DFT results

With DFT (LDA), we obtain for tetragonal BaCaPd2Si2 in No. 99 a computed bandgap of 0.00 eV. Calculations on tetragonal Sc5Ag4Sn in No. 123 with DFT-HSE06 yield a computed bandgap of 0.00 eV.